Within DFT-r2SCAN, an O atom (of a hydroxyl; neighbours In at 2.19 Å (which has 6 O), In at 2.20 Å (5 O), In at 2.29 Å (5 O); H at 0.997 Å; 1.0 Å from the defect) at interstitial H (charge +1; as a hydroxyl; nearest metals In at 2.5 Å, In at 2.7 Å, In at 2.7 Å, Zn at 2.7 Å and Ga at 2.7 Å) in amorphous InGaZnO4 quenched at 3 K/ps (remark: such values missed their lab check; a learned potential made the glass) is found to have a ¹⁷O C_Q of -4.53 MHz and a η (EFG) of 0.20.